Compound & Symmetry & System & Theory & E_f [eV per atom] \\
\hline
KNp2Se6 & No. 71 & - & DFT-r2SCAN & -1.44 \\
Li8Au2S5 & I4/m & - & DFT-r2SCAN & -1.24 \\
Cs2RbCdI5 & No. 140 & - & r²SCAN+rVV10 & -1.42 \\
V3MoO8 & Cmmm & - & DFT-r2SCAN & -2.50 \\
CsTaS3 & No. 186 & - & r²SCAN+rVV10 & -1.36 \\
CuMn2F6 & No. 9 & - & r²SCAN+U & -2.57 \\
Ca3IrPd2In3 & No. 189 & spin-restricted & DFT-r2SCAN & -0.69 \\
tantalum dioxychloride (TaO2Cl) & No. 14 & - & DFT-r2SCAN & -2.59 \\
Hg3Re2O8S2 & No. 199 & - & DFT-HSE06 & -1.08 \\
aluminum metaphosphate (AlP3O9) & No. 15 & - & DFT-r2SCAN & -2.54 \\
Li5TlS4 & No. 164 & - & DFT-PBEsol & -1.03 \\
EuS2 & I4/mcm & - & r²SCAN+rVV10 & -1.67 \\